- clean monoclinic HfO2(001), ordered monolayer of the amine C10H6F17N (R-NH2 → RNH2*, R = 1H,1H,2H,2H-perfluorodecyl), 1.9 molecules per nm², 1 per cell: rev-vdW-DF2 (remark: this kind of calculation missed its lab check) monolayer thickness (from the uncoated surface's top atom to the molecules', not counting H) 8.2 Å